crystal; space group; method; remark; result
AsCuHfSi; P4/nmm, no. 129; r2SCAN with spin–orbit coupling; The undoped crystal's own electrons and holes change the coefficient by 10 μV/K or more up to 10²¹ per cm³ at 300 K, up to 10²¹ at 600 K and up to 10²¹ at 900 K, and the second set's often at heavier doping and lower temperature too. Those values, of which some even have their sign reversed, hang on the overlap, and on giving electrons and holes the same relaxation time. r2SCAN can close a real gap; "undoped electrical conductivity over relaxation time along the a axis at 300 K 330 ×10¹⁸ per Ω m s; undoped electrical conductivity over relaxation time along the a axis at 600 K 320 ×10¹⁸ per Ω m s; undoped electrical conductivity over relaxation time along the a axis at 900 K 310 ×10¹⁸ per Ω m s; intrinsic electrical conductivity in the c direction divided by the relaxation time at 300 K 75 ×10¹⁸ per Ω m s; intrinsic electrical conductivity in the c direction divided by the relaxation time at 600 K 76 ×10¹⁸ per Ω m s; intrinsic electrical conductivity in the c direction divided by the relaxation time at 900 K 79 ×10¹⁸ per Ω m s"
manganese niobium vanadium oxide (MnNbVO6); Cm, no. 8; r2SCAN+U; -; "mean force-constant self-term for Mn 109 N/m; mean force-constant self-term for Nb 609 N/m; mean force-constant self-term for V 551 N/m; mean force-constant self-term for O 232 N/m"